Calculated properties

We ran PET-OMat-S (machine-learned potential) on CaMoN2 (Pmmn) and found that its shear modulus (VRH average) is 88.08 GPa, its Young's modulus (Voigt–Reuss–Hill average) is 221.2 GPa, its Voigt-Reuss-Hill Poisson ratio ν_VRH is 0.256, its longitudinal wave speed cL in a polycrystal is 7.113 km s⁻¹, its transverse sound velocity vt of the polycrystalline aggregate is 4.075 km s⁻¹ and its elastic Debye temperature θD is 575.6 K.
When tetragonal Sc4Au3Zn (P4/mmm) is calculated with BEEF-vdW, the atomic volume is 19.8 A^3/atom.
We ran HSE06 hybrid DFT on cubic MgLa3Ru (Pm-3m) (-0.5% biaxial strain in the (001) plane) and found that its electronic DOS in a window of about ±0.2 eV centered on the Fermi energy is 0.602 states/eV per atom.
When ZrTiNi2Si2 (P-4m2) is calculated with r2SCAN meta-GGA, the formation energy is -0.83 eV/atom.
When Ti3TaRu3Co (P4mm) is calculated with MACE-MPA-0 (machine-learned potential), the C44 is 67.01 GPa, the Voigt-Reuss-Hill Poisson ratio ν_VRH is 0.344, the longitudinal wave speed cL in a polycrystal is 5.631 km s⁻¹, the transverse sound velocity vt of the polycrystalline aggregate is 2.749 km s⁻¹ and the elastic Debye temperature θD is 376.4 K.
When C5H4Br2OS2 (C2/c) (at 4 GPa) is calculated with rVV10, the lowest q = 0 optical phonon frequency ν_opt (minus sign if imaginary) is 48.01 cm-1.
When hexagonal V2CrP6 (P6/mmm) is calculated with DFT-LDA (remark: doubtful: it includes the strain energy of another functional's geometry), the formation energy is 0.20 eV/atom.
When orthorhombic Y4Sb3Bi (Cmmm) is calculated with r2SCAN meta-GGA, the electronic DOS in a window of about ±0.2 eV centered on the Fermi energy is 0.108 states/eV per atom.
When Ga2AlN2P (Imm2) is calculated with B1WC, the theoretical Eg (direct) is 1.272 eV and the median optical transition energy E_med is 7.013 eV.
When monoclinic Nb3RhCo4Ir4 (P2/m) is calculated with DFT (PBEsol), the formation energy is -0.42 eV/atom.
We ran DFT (PBEsol) on trigonal Mg6SeS2Te3 (P31m) and found that its effective mass of electrons is 0.22 m₀.
We ran rVV10 on VPt4Se8Te2 (P3m1) and found that its formation energy is -0.35 eV/atom.
We ran r2SCAN meta-GGA on tetragonal CoIr2Zn (P4mm) (remark: doubtful) and found that its incompressibility is 218 GPa.
We ran MACE-MPA-0 (machine-learned potential) on rhombohedral ordered Ga0.25Al0.75P0.75As0.25 (R3m) (on the lattice of GaAl3P3Sb) and found that its shear modulus (VRH average) is 42.94 GPa, its Young's modulus (Voigt–Reuss–Hill average) is 107.1 GPa, its C11 is 134.3 GPa, its C12 is 42.11 GPa, its C13 is 34.72 GPa and its C33 is 143.2 GPa.
When B4As3P (P-43m) is calculated with GFN1-xTB (tight binding), the Voigt-Reuss-Hill Poisson ratio ν_VRH is 0.175, the HV (empirical estimate) is 19.60 GPa, the longitudinal wave speed cL in a polycrystal is 8.246 km s⁻¹, the transverse sound velocity vt of the polycrystalline aggregate is 5.176 km s⁻¹ and the elastic Debye temperature θD is 725.2 K.
We ran HSE06 hybrid DFT on triclinic Pb3HgS4 (P1) (remark: doubtful: it includes the strain energy of another functional's geometry) and found that its formation energy is -0.44 eV/atom.
When monoclinic ZrVS3Se (Pm) is calculated with DFT-LDA, the net magnetization is 0.16 μB/atom.
When monoclinic ordered WS0.5Se1.5 (C2/m) is calculated with r2SCAN+D3(BJ), the volumetric mass density is 8.836 g/cm^3, the avg. NN distance rNN is 2.467 Å, the lattice constant a is 26.49 Å, the unit-cell parameter b is 3.266 Å, the c is 5.653 Å and the angle between the a and c axes of the conventional cell is 101.9 degrees.
We ran r2SCAN+D3(BJ) on trigonal Bi2SbTe3 (P-3m1) (-1.5% uniaxial strain along [0001]) and found that its atomic volume is 33.7 A^3/atom.
When tetragonal BaYTi2O6 (P4/mmm) is calculated with MACE-MPA-0 (machine-learned potential), the lowest q = 0 optical phonon frequency ν_opt (minus sign if imaginary) is -116.8 cm-1.
When Ta4FeP (P4/mcc) (+2.4% biaxial strain in the (001) plane) is calculated with SOGGA (remark: doubtful), the extinction coefficient k at 589 nm is 3.469.
We ran PET-MAD-S 1.6 (machine-learned potential) on rhombohedral Zr2V2C3N (R-3m) and found that its incompressibility is 237 GPa.
When orthorhombic VFeRhPt (Pmmm) (at 3 GPa) is calculated with DFT (PBEsol) (remark: doubtful), the atomic orbital magnetic moment (most magnetic element) is 0.056 μB.
We ran PET-OMat-S (machine-learned potential) on cubic Ti3Cu (Pm-3m) and found that its formation energy is 0.00 eV/atom.